Simulation summary

revPBE predicts that Mg₂SiGeO₆ [Cm] (remark: doubtful: it includes the strain energy of another functional's geometry) has an energy of mixing from MgSiO3 and MgGeO3 in the C2/m structure of 15.29 meV/atom.